First-principles data

Cs1 Hg2 Se3 Te1 Tl1 (space group P1, #1)
functional: DFT (PBEsol)
remark: doubtful
hole mass (harmonic mean over directions): 1.065 m_e

monoclinic FeAsO4 (space group P21/c), (001) surface, 11.0 Å film
functional: HISS
remark: not the ground state
electron affinity: 6.3 eV

Ag1 Mg3 Y3 Zn2 (10-10) surface (space group P-62m, #189), 6.5 Å thick
functional: OFR2
remark: doubtful: it includes the strain energy of another functional's geometry
surface energy: 1.3 J/m²

Ni6AuAg3In2 (space group P3m1), neutral Ag vacancy (site 2 of 3), 36-atom cell, from the pure elements
functional: DFT (r2SCAN)
formation energy: 1.2 eV